When TlSe-type InGaSe2 is calculated with r2SCAN+rVV10, the net magnetic moment is 0.00 μB per atom.